First-principles data

r2SCAN ΔSCF predicts that the (Zr_Si + Li_i) complex in low quartz (silicon dioxide) (charge +1, atom: Li with 4 O at 1.97 to 1.99 Å and 1 Si at 2.59 Å, part of the defect) (remark: such values missed their lab check, which had only other elements) has a Li 1s BE shift referenced to the Li_i defect with charge +1 of -0.29 eV, an initial-state contribution to the Li 1s core-level shift relative to interstitial Li in charge state +1 of -0.24 eV and a final-state relaxation contribution to the Li 1s BE shift (reference: Li interstitial at charge +1) of -0.05 eV.
r2SCAN ΔSCF predicts that the (Ga_Zn + Li_Zn) complex in zincite (zinc(II) oxide) (charge 0, atom: Li with 4 O at 1.95 to 2.06 Å, part of the defect) (remark: such values missed their lab check, which had only other elements) has a Li 1s binding energy minus that of lithium substituting for zinc in charge state -1 of 0.53 eV, a Li 1s initial-state CLS vs. Li_Zn (q = -1) of 0.51 eV and a core-hole screening contribution to the Li 1s binding-energy shift with respect to substitutional Li_Zn with charge -1 of 0.02 eV.
r2SCAN ΔSCF gives a Li_In center in bixbyite indium sesquioxide (No. 206) (charge 0, on the In site with 6 O at 2.13 to 2.23 Å, atom: Li with 6 O at 2.10 to 2.24 Å, part of the defect) (remark: such values missed their lab check, which had only other elements) a Li 1s binding energy minus that of lithium substituting for indium in charge state -2 of 0.56 eV, a Li 1s initial-state CLS vs. Li_In (q = -2) of 0.63 eV and a core-hole screening contribution to the Li 1s binding-energy shift with respect to substitutional Li_In with charge -2 of -0.07 eV.
HSE06 ΔSCF on r2SCAN geometries gives the (Li_Zn + Si_Ga) complex in InGaZnO4 (IGZO) (No. 10) (Ga and Zn ordered in rows, charge 0, atom: Li with 5 O at 1.95 to 2.41 Å, part of the defect) (remark: such values missed their lab check, which had only other elements) a Li 1s binding energy minus that of lithium substituting for zinc in charge state -1 of 0.62 eV.